Computed values

DFT (PBEsol) gives hexagonal Sm5NiBi3 (#193) (remark: 4f moments left out) a magnetization M of 0.0 μB/atom.
DFT (PBE) gives hexagonal CsGdS2 (#194) a magnetization M of 0.0 μB/atom.
DFT (r2SCAN) predicts that hexagonal Sc7Pt3 (#186) has a magnetization M of 0.3 μB/atom.
r2SCAN+rVV10 predicts that hexagonal Li2SnSe3 (#182) has a magnetization M of 0.0 μB/atom.